Simulation summary

Ti4FeNi, thin film exposing the (110) face, roughly 8 Å in thickness, outermost Fe sites occupied by Cr by HSE06 hybrid DFT -> DOS within ~0.2 eV of EF 0.568 states/eV per atom